Computed values

Formula; System; Method; Remark; Result
bare C54-TiSi2(001); "N atom (in C6H18N3Ti; bonded to 2 C and Ti) of reacted TiCp(NMe2)3 (split into C6H18N3Ti (on Si and Ti) and C5H5 (on Ti)), coverage 0.64 per nm²"; r2SCAN ΔSCF on r2SCAN+rVV10 geometries; "not checked against measurements; the thin slab distorts; the surface is metastable, as it has a lower form; other products may be lower"; initial-state part of the N 1s shift (relative to N bonded to 2 C and Ti in gaseous TiCp(NMe2)3, after adding the adsorbate-free surface's work function) 0.66 eV
uncovered, distorted (100) face of TaN in its cubic phase; "N atom (in C12H30N4W; bonded to 2 C and W) of reacted W(NtBu)2(NMe2)2 (split into C10H24N3W (on N and Ta) and C2H6N (on Ta)), areal coverage of 0.65 per square nanometer"; r2SCAN ΔSCF on r2SCAN+rVV10 geometries; "its lab check passed, but had no case like this; the thin slab distorts; the surface is metastable, as it has a lower form; the slab is probably too thin, so it may be 0.4 eV off; other products may be lower"; initial-state component of the N 1s binding energy shift with respect to the substrate line -0.72 eV